First-principles data

bixbyite indium oxide, substitutional gallium impurity at the indium site, charge state 0, at the In site with 6 O neighbors at 2.18 Å / DFT (r2SCAN) (remark: such values missed their lab check, which had only other elements) / initial-state chemical shift of the In 3d binding energy with respect to the defect-free host, averaged over 6 atoms located 3.3 Å from the center of the defect: 0.01 eV / initial-state chemical shift of the In 3d binding energy with respect to the defect-free host, averaged over 3 atoms located 3.8 Å from the center of the defect: 0.01 eV / defect-induced change in the 3d binding energy of one indium atom 5.1 Å from the center of the defect (initial-state model, relative to the perfect crystal): 0.03 eV